Task: estimate the PBEsol on HSE06 geometries result for the Al-Ti pair (Al_Hf–Ti_Hf) in hafnium zirconium oxide (HfZrO4) (No. 7) (polar orthorhombic phase, Hf and Zr in alternate (001) planes, charge 0, spin 1/2, about C1 symmetry, nucleus: Hf with 7 O at 2.05 to 2.30 Å, 3.61 Å from the atom with the most spin) (remark: a lower, rearranged state exists; the isotropic part lacks core polarization).
Answer: A_iso(¹⁷⁷Hf) -8.98 MHz and ¹⁷⁷Hf anisotropic hyperfine parameter b (A∥ = a + 2b) 0.42 MHz

Q: What does LAK on r2SCAN geometries give for GaN (P63mc) with Sb on 1.39% of the N sites (6.1×10²⁰ cm⁻³) (periodic array of neutral dopants, at the undoped r2SCAN lattice, no spin-orbit coupling) (remark: not checked against measurements)?
A: The calculated in-gap impurity band centroid above the valence band edge is 0.76 eV, the calculated lower edge of the in-gap impurity band relative to the VBM is 0.65 eV, the calculated maximum energy of the in-gap impurity band (IB), referenced to Ev is 0.87 eV, the proportion of in-gap impurity band states occupied by electrons is 100 %, the projection of the in-gap impurity band onto the Sb atom is 37 % and the proportion of the impurity-induced gap states on the antimony atom's nearest neighbours is 17 %.

Task: estimate the r2SCAN+rVV10//rev-vdW-DF2 result for the dissociation step Mo(CH2CHCHCH2)3(ad) → Mo(CH2CHCHCH2)2(ad) + CH2CHCHCH2(ad) on Mo(110) precovered with 1.7 × 10¹⁴ CH2CHCHCH2/cm² (periodic surface cell of 1.75 square nanometres) (remark: the same calculation in rev-vdW-DF2 missed its lab check on clean surfaces' barriers; the barrier may be far too high, as the path may not begin at the reactant's lowest pose; a lower path, on which other bonds change too, may exist; any barrier to entering the layer is left out; only an estimate, as no saddle converged).
Answer: transition-state energy relative to the gas-phase reactant -1.89 eV

Q: What does LAK on r2SCAN geometries give for an O atom (bonded to 3 In and 1 Ga; to 2 In and 1 Ga without the defect; 2.97 Å from the defect) at an O vacancy with one H 2.3 Å away (charge -1; as H on metal; the missing O was bonded to 3 In and 1 Ga; the metals nearest to the vacant site are Ga at 1.8 Å, In at 2.1 Å, In at 2.3 Å, In at 2.7 Å and Zn at 3.0 Å) in amorphous mixed oxide of indium, gallium and zinc in the atomic proportions 3:1:2 (remark: such values missed their lab check; a learned potential made the glass; the structure isn't a minimum in HSE06; it may ionize in a larger cell; metals trap two of the electrons, and in HSE06 such forms are almost never as stable as charge +1)?
A: The ¹⁷O quadrupole coupling constant (C_Q) is 2.50 MHz.

Q: What does r2SCAN on r2SCAN+rVV10 geometries give for a C atom (bonded to 3 H and N; one of 6 alike) of intact adsorbed SiH(NMe2)3 on bare β-Si3N4(0001) (coverage 0.67 per nm²) (remark: the surface is metastable, as it has a lower form; at best metastable, as a reacted form is lower)?
A: The C Bader charge (ground state) is 0.25 e, the net Bader charge of the core-ionized carbon atom, core-hole charge included is -0.80 e, the Bader electrons gained by the adsorbate upon core-hole creation (overestimates the charge transfer) is 0.16 and the peak-to-peak variation of the initial-state carbon 1s shift among like atoms is 0.65 eV.

Q: What does B3LYP-D4/C-PCM give for the first transition state in the aqueous cleavage of the In-O bond of In(OH)2(H2O)-OSi(OH)3 (a cluster model of a silicate of In) by HCl (3 further explicit waters, etchant at 1 mol/L, its parts already together, a path on which the metal first binds the new group; at this point: In-Cl forms)?
A: The In–O distance to the leaving group is 2.085 Å, the imaginary frequency magnitude is 64 cm⁻¹, the In-Cl distance (forming bond) is 3.013 Å and the angle between the forming bond and the leaving-group bond is 87 °.

Q: What does r2SCAN+rVV10 give for the etch step *WBr4 + *Br → WBr5(g) (the W is an adatom, and takes Br from the terrace) on W(110) with 0.9 Br per nm² on its terrace (1.13 nm² cell) (remark: not checked against measurements; its electronic state is in doubt)?
A: The energy of reaction forming the adsorbed product, lowest-energy structure found is 1.19 eV.

Task: estimate the HSE06 on r2SCAN geometries result for an O atom (bonded to 4 Ga; to 3 Ga without the defect; 2.36 Å from the defect) at interstitial H (charge -1; as H on metal; nearest metals Ga at 1.7 Å, Ga at 1.8 Å, Ga at 2.6 Å, Ga at 2.9 Å and Ga at 3.2 Å) in amorphous Ga2O3 (remark: such values missed their lab check; a learned potential made the glass; usually not the lowest form at this charge).
Answer: ¹⁷O quadrupole coupling constant (C_Q) 5.43 MHz

Q: What does r2SCAN meta-GGA give for an O atom (bonded to 3 In and 1 Zn; 3.21 Å from the defect) at an O vacancy holding one H (charge -1; as H on metal; the missing O was bonded to 2 In and 2 Zn; nearest metals Zn at 2.1 Å, Zn at 2.2 Å, In at 2.5 Å, In at 2.5 Å and In at 3.2 Å) in a-In-Zn-O (cation ratio In:Zn = 2:1) (remark: not checked against measurements; a learned potential made the glass; the structure isn't a minimum in HSE06; it may ionize in a larger cell; metals trap two of the electrons, and in HSE06 such forms are almost never as stable as charge +1; includes a lasting rearrangement of the glass; without the cell's charged background, about 0.2 eV higher per unit of positive charge; with the core hole its sign may differ)?
A: The O 1s binding energy shift without final-state effects, relative to the O average in the defect-free film is 0.15 eV and the initial-state oxygen 1s core-electron binding energy minus that of the same atom without the defect is 0.48 eV.

Task: estimate the r2SCAN+rVV10 result for a free-standing (111) film of 6 cation layers cut from polar orthorhombic (Pca21) HfO2 (polar axis c, with 1 × (OH⁻ added on the positive face and H⁺ added on the negative face), doped with 1 La for Hf and 1 interstitial H per 45 Å² cell, dopants in the middle layers) (remark: not checked against measurements).
Answer: mean CN_eff(La) 7.0, average La bond length 2.387 Å, average atoms-in-molecules (AIM) charge on lanthanum 2.16 e, minimum separation d_min between lanthanum and hydrogen atoms 3.85 Å and mean per-bond change in bond vector at large distances from the dopants 0.02 Å

Task: estimate the r2SCAN on r2SCAN+rVV10 geometries result for a surface O atom (bonded to H and 2 Al, and to Ir of the adsorbate; donating an H bond to O; 0.1 Å above the adsorbate-free surface's top heavy atom; one of 2 alike) beside the adsorbed product of the step O-H* + Ir(acac)3 → O-Ir(acac)2* + Hacac on hydroxylated α-Al2O3(0001), with 15.3 bridging OH per nm² (coverage 0.73 per nm²) (remark: the product may have lower forms).
Answer: O Bader charge (ground state) -1.36 e, net Bader charge of the core-ionized oxygen atom, core-hole charge included -0.90 e and peak-to-peak variation of the initial-state oxygen 1s shift among like atoms 0.09 eV

Task: estimate the r2SCAN+rVV10 result for the reaction Al-O + NH3 → Al-NH2 + H-O of one molecule with one Al-O bond in amorphous LaAlO3 network (at one 1.78 Å bond picked for a low transition state, with the attacked Al bonded to 4 O, and the leaving O to 2 Al and 2 La at angles of 99°, 109° and 136° to the bond, before the molecule comes) (remark: a learned potential made the glass).
Answer: Bader charge on the attacked Al atom 2.46 e and atoms-in-molecules (AIM) net charge of the leaving oxygen -1.62 e

Task: estimate the HSE06 on r2SCAN+rVV10 geometries result for zb-GaN:Sr,Si with Sr on 8.33% and Si on 8.33% of cation sites (cell and ions relaxed to zero stress, single Ga40Sr4Si4N48 SQS cell) (remark: not checked against measurements).
Answer: VBM position with the wurtzite VBM as zero, anion-aligned 0.13 eV and lowest unoccupied level relative to that of the wurtzite phase, aligned at the anions -0.12 eV

Q: What does HSE06 hybrid DFT give for a Mn substitutional on Mg in cubic magnesium zinc selenide (MgZn7Se8) (No. 216) (ordered structure, atoms exchanged with the bulk elements) (remark: a hybrid suits this metal reservoir poorly; not checked against measurements)?
A: The formation energy with the Fermi level at midgap is 0.17 eV, the favoured charge state with the Fermi energy at the middle of the band gap is 0.00 e and the formation energy (charge 0, Fermi level at VBM) is 0.17 eV.

Task: estimate the transition-state theory on RPBE with PBEsol's prefactor result for a single Ti atom adsorbed on Pd(100) (remark: the same calculation in r2SCAN+rVV10 missed its lab check on barriers; the adatom is metastable, as it's lower once it enters or rearranges the surface; the program warned about an electronic state; the slab's magnetism may be an artefact; the prefactor is assumed, and may be tenfold off).
Answer: kex per path, adatom ↔ surface atom (T = 25 °C) 1.3e+08 s⁻¹, kex per path, adatom ↔ surface atom (T = 100 °C) 1e+09 s⁻¹, kex per path, adatom ↔ surface atom (T = 250 °C) 1.1e+10 s⁻¹ and kex per path, adatom ↔ surface atom (T = 400 °C) 4e+10 s⁻¹

Task: estimate the r2SCAN meta-GGA result for an O atom (bonded to 3 In and 1 Ga; 3.59 Å from the defect) at interstitial H (charge -1; as H on metal; nearest metals In at 1.8 Å, Ga at 2.4 Å, Ga at 2.9 Å, In at 2.9 Å and Zn at 3.0 Å) in amorphous mixed oxide of indium, gallium and zinc in the atomic proportions 3:2:1 (remark: not checked against measurements; a learned potential made the glass; usually not the lowest form at this charge; without the cell's charged background, about 0.2 eV higher per unit of positive charge; with the core hole its sign may differ).
Answer: O 1s binding energy shift without final-state effects, relative to the O average in the defect-free film -0.56 eV and initial-state oxygen 1s core-electron binding energy minus that of the same atom without the defect 0.07 eV

Q: What does self-consistent HSE06 on r2SCAN+rVV10 geometries give for a metal-ferroelectric-metal stack of (001)-oriented Pca2_1 Hf0.5Zr0.5O2 and Rh(001) electrodes at zero bias (8-cation-layer film, cation-ordered, fcc Rh electrodes strained to the film's lattice, monodomain, sharp interfaces, polarization referenced to the cubic fluorite phase) (remark: the same calculation in HSE06 missed its lab check; the electrode is strained by up to 6.2%; an electrode reconstructed; a hybrid is unreliable in the metal)?
A: The electron barrier Φe at the interface with negative bound polarization charge is 2.65 eV, the electron barrier height for polarization directed toward the interface is 3.34 eV, the hole Schottky barrier height with polarization pointing away from the interface is 3.12 eV and the p-type SBH (polarization into the interface) is 2.42 eV.

Q: What does r2SCAN+rVV10//rev-vdW-DF2 give for the reaction AlH(CH3)2* → AlH(CH3)* + CH3* on Al-terminated RuAl(100) precovered with 2.5 Me-amd per nm² (1.61 nm² cell, Me-amd: N,N'-dimethylacetamidinate) (remark: this method puts whole depositions too far uphill)?
A: The reaction energy with each species adsorbed separately is 0.19 eV.

Task: estimate the HSE06 hybrid DFT result for a Ti substitutional on In in indium phosphide (InP) (total magnetic moment 0 μB for q = +1 and 1 μB for q = 0) (remark: such values missed their lab check).
Answer: FWHM at 0 K of the luminescence from electron capture by a centre of charge +1 0.17 eV and free-to-bound emission linewidth at 0 K (hole capture in charge state 0) 0.17 eV

Task: estimate the r2SCAN-D4/SMD//B3LYP-D4 result for the aqueous oxidation of the Si-H bond of SiH2(CH3)-H (a cluster model of hydrogen-rich SiC or SiCO) by HO2⁻ (1 M etchant, +3 explicit H2O, multi-step oxidation) (remark: this method missed its lab check).
Answer: Gibbs free energy of the reactant complex relative to the separated reactants at 25 °C 20.0 kJ/mol, Gibbs free energy of the first transition state (Si-O bond formation) relative to the separated reactants at 25 °C 38.2 kJ/mol, free energy of the adduct intermediate relative to the isolated reactants at 25 °C 30.3 kJ/mol, second transition-state free energy at 25 °C for oxygen–hydrogen bond formation with hydrogen transfer and cleavage of the Si–H and O–O bonds, referenced to infinitely separated reactants 44.5 kJ/mol and Gibbs free energy of the product complex relative to the separated reactants at 25 °C -424.3 kJ/mol

Q: What does PBE0-D3(BJ)/SMD//B3LYP-D4 with no outer waters give for the aqueous conversion of [CoI2(H2O)4] (octahedral, quartet) to [CoI2(H2O)3] (trigonal bipyramidal, quartet) (reaction balanced with liquid water) (remark: not checked against measurements)?
A: The standard Gibbs free energy change at 25 °C is -2.5 kJ/mol.

Q: What does HSE06 hybrid DFT give for a Br substitutional on Te in alpha-Bi2Te3 (site 3a, first coordination shell 6 × Bi, average site–Bi distance 3.27 Å) (remark: this method missed its lab check)?
A: The maximum stable charge state is 1 e and the lowest value of q among the stable charge states is 0.00 e.

Task: estimate the HSEsol result for the Ga-Ta pair (Ga_Sn–Ta_Sn) in rutile SnO2 (No. 136) (lowest-energy configuration for each charge state) (remark: not checked against measurements).
Answer: lowest principal elastic dipole moment at charge 0 (positive sign: defect expands the lattice) -12.5 eV, middle principal value of the elastic dipole tensor Pij at q = 0 (positive = expands the crystal) -10.6 eV and largest principal value of the elastic dipole tensor in charge state 0 (positive for lattice expansion) -5.6 eV

Task: estimate the PBE0-D3(BJ)//ωB97X-D3(BJ) result for the gas-phase reactant complex of MoO2Br2 + CH3C(O)OH -> MoO2(CH3C(O)O)Br + HBr (protolysis) (in the singlet electronic state) (remark: not checked against measurements).
Answer: 298 K enthalpy referenced to the isolated reactants -38.1 kJ/mol